Calculated properties

Compound & System & Method & Remark & Log10 of the rate constant of the reaction from the adsorbed state in s⁻¹ (250 °C) \\
\hline
amorphous SiO$_{2}$ surface bearing 4.1 OH groups per nm² & reaction O-H* + Ru(cymene)(chd) → O-Ru(chd)(cymene·H)* (Ru(cymene)(chd) = (1,3-cyclohexadiene)(p-cymene)ruthenium) at a full inhibitor layer of (dimethylamino)trimethylsilane (bound by SiMe3(NMe2) + H* → SiC3H9* + C2H7N; 2.8 per nm²), less one molecule per cell,, A = 1.45 nm², P = 10 Pa & transition-state theory on ωB97M-V//r2SCAN+rVV10 & not checked against measurements; one patch of a glass that a learned potential made; the slab has a lower form; with estimated vibrations & -12.9 \\
amorphous Al2O3 with 7.2 OH per nm² & reaction Mo(CO)6 → Mo(CO)5* + CO at a full inhibitor layer of hexafluoroacetylacetone (enol) (bound by Hhfac + OH* → C5HO2F6* + H2O; 2.7 per nm²), less one molecule per cell,, 1.11 nm² cell, gas at 10 Pa & transition-state theory on optB88-vdW//r2SCAN+rVV10 & not checked against measurements; an unconfirmed saddle; one patch of a glass that a learned potential made; the slab has a lower form; with estimated vibrations & -7.0 \\